## clean Ru(0001), tetrakis(dimethylamido)hafnium adsorbed on a full inhibitor layer of acetylacetone (enol) (bound by Hacac → C5H7O2* + ½ H2; 2.5 per nm²), less one molecule per cell,, surface cell area 1.57 nm²
r²SCAN+rVV10 results
d(H_ads–Ru_surf), shortest: 2.04 Å
elevation of the precursor's Hf above the highest non-hydrogen atom of the undisturbed layer: 2.6 Å
net molecular charge in the adsorbed state (Bader partitioning): 0.11 e